Calculated properties

When LuRuSi in Pnma is calculated with r²SCAN, for the best-conducting or the mean polarisation, the energy of the lowest plasmon for the best-conducting or the mean polarisation is 18.73 eV.
We ran r²SCAN+D4 on Mo₂PoO₈ in P3̄m1 and found that its volume is 15.3 Å³ per atom.
We ran rev-vdW-DF2 on SrIrN in P4/mmm and found that its magnetic moment is 0.00 μB per atom.
When LiCu₂Sn in P6₃/mmc is calculated with r2SCAN meta-GGA, the width of the hyperbolic range of photon energy is 0.00 eV, the chroma C* is 12, the lightness L* is 66, the redness a* is 6, the yellowness b* is -10 and the least plasma energy over polarisations is 6.00 eV.